First-principles data

When triclinic SnV₁₆S₂₄ (space group #2) is calculated with r2SCAN meta-GGA, the density is 3.82 g/cm³ and the cohesive energy is 4.84 eV/atom.
When hexagonal Hf₂GaC (space group #194) is calculated with DFT (PBEsol), the density is 11.44 g/cm³, the energy above competing phases is 6 meV/atom and the states at Fermi level is 0.27 per eV per atom.
When tetragonal Ca₄MgIr₂ICl (space group #140) is calculated with r2SCAN meta-GGA, the density is 5.27 g/cm³, the energy above competing phases is 45 meV/atom, the cohesive energy is 3.97 eV/atom and the states at Fermi level is 0.24 per eV per atom.
When CaY14HfON15 (space group P4/mmm) is calculated with r²SCAN+D4, the density is 6.13 g/cm³, the energy above competing phases is 19 meV/atom and the states at Fermi level is 0.07 per eV per atom.
We ran r²SCAN+U on Ni5SiO7 (space group R3m) and found that its density is 5.90 g/cm³ and its energy above competing phases is 27 meV/atom.
When tetragonal Th(OH)₂F₂ (space group #135) is calculated with r2SCAN meta-GGA, the density is 5.34 g/cm³, the energy above competing phases is 115 meV/atom and the cohesive energy is 5.40 eV/atom.
When orthorhombic CaCuGa (space group #62) is calculated with DFT (PBEsol), the density is 5.09 g/cm³, the energy above competing phases is -7 meV/atom and the states at Fermi level is 0.43 per eV per atom.
When orthorhombic MgZnSe₂ (space group #31) is calculated with r²SCAN+rVV10, the density is 4.25 g/cm³, the energy above competing phases is 25 meV/atom and the cohesive energy is 3.35 eV/atom.
When K2CdTe (space group Fm-3m) is calculated with r²SCAN+rVV10, the density is 3.75 g/cm³ and the cohesive energy is 2.14 eV/atom.
We ran r²SCAN+rVV10 on Ca6Mg2Sb2Te5 (space group R-3m) and found that its density is 4.21 g/cm³, its energy above competing phases is 5 meV/atom and its cohesive energy is 3.91 eV/atom.
We ran r²SCAN+U on rhombohedral Fe₇CrW₁₂O₄₈ (space group #146) and found that its density is 4.81 g/cm³ and its energy above competing phases is 44 meV/atom.
We ran r2SCAN meta-GGA on monoclinic Ta₄Ni₃P₄ (space group #6) and found that its density is 11.45 g/cm³, its energy above competing phases is 25 meV/atom, its cohesive energy is 6.19 eV/atom and its states at Fermi level is 0.13 per eV per atom.
We ran r2SCAN meta-GGA on Cs11Sb3O13 (space group P1) and found that its density is 4.40 g/cm³, its energy above competing phases is 37 meV/atom and its cohesive energy is 3.54 eV/atom.
When orthorhombic K₂H₂C(CO₃) (space group #63) is calculated with r²SCAN+rVV10, the density is 2.02 g/cm³, the energy above competing phases is 60 meV/atom and the cohesive energy is 4.70 eV/atom.
When orthorhombic MgIn₂Al₆As₈Te (space group #36) is calculated with r2SCAN meta-GGA, the density is 4.21 g/cm³, the energy above competing phases is 34 meV/atom and the cohesive energy is 3.55 eV/atom.
When orthorhombic MoIrPt₇ (space group #42) is calculated with r2SCAN meta-GGA, the density is 20.15 g/cm³, the energy above competing phases is 13 meV/atom, the cohesive energy is 6.01 eV/atom and the states at Fermi level is 1.00 per eV per atom.
We ran r²SCAN+rVV10 on tetragonal SrPr₂Al₂O₇ (space group #139) and found that its density is 6.30 g/cm³ and its energy above competing phases is -3 meV/atom.
We ran r²SCAN+rVV10 on orthorhombic La₂CuN₃ (space group #71) and found that its density is 7.12 g/cm³, its cohesive energy is 5.45 eV/atom and its states at Fermi level is 0.481 per eV per atom.
When BaSrPt2O6 (space group P21/m) is calculated with r2SCAN meta-GGA, the density is 8.02 g/cm³, the energy above competing phases is 8 meV/atom and the cohesive energy is 4.95 eV/atom.
We ran r²SCAN+rVV10 on trigonal Sr₉Bi₂Te₆ (space group #164) and found that its density is 5.01 g/cm³, its energy above competing phases is 76 meV/atom and its cohesive energy is 3.92 eV/atom.
We ran r2SCAN meta-GGA on orthorhombic BaZnOTe (space group #63) and found that its density is 6.08 g/cm³, its energy above competing phases is 92 meV/atom and its cohesive energy is 3.94 eV/atom.
We ran r²SCAN+rVV10 on NaAlS2 (space group R-3m) and found that its density is 2.68 g/cm³, its energy above competing phases is 22 meV/atom and its cohesive energy is 4.15 eV/atom.
We ran r2SCAN meta-GGA on tetragonal MgZr₄O₉ (space group #82) and found that its density is 5.49 g/cm³, its energy above competing phases is 40 meV/atom and its cohesive energy is 7.15 eV/atom.
We ran r2SCAN meta-GGA on GaCr(BO3)2 (space group R-3) and found that its density is 4.61 g/cm³, its energy above competing phases is 1 meV/atom and its cohesive energy is 6.01 eV/atom.